First-principles data

r²SCAN gives InGa4P3Sb2 (space group Imm2) (-0.8% uniaxial strain along [001]) a strain-induced change in total energy of 0.410 meV atom⁻¹ and a uniaxial normal stress (compression negative) of -0.617 GPa.